DFT results

Compound, System, Theory, Remark, ¹⁷O quadrupolar coupling constant C_Q [MHz]
amorphous InGaZnO4, "O atom (bonded to 2 In and 1 Ga; 3.68 Å from the defect) at interstitial H (charge +1; as a hydroxyl; nearest metals Zn at 2.4 Å, In at 2.7 Å, In at 2.9 Å, Zn at 2.9 Å and In at 2.9 Å)", HSE06 on r2SCAN geometries, such values missed their lab check; a learned potential made the glass; includes a lasting rearrangement of the glass, 5.24